LAK gives SnAlCu₆ (space group P6̄m2, no. 187) (remark: doubtful: it includes the strain energy of another functional's geometry) a formation energy of -0.01 eV/atom.

BEEF-vdW predicts that MnV2Te4 (space group Cm) (remark: doubtful: it includes the strain energy of another functional's geometry) has a formation energy of -0.18 eV/atom.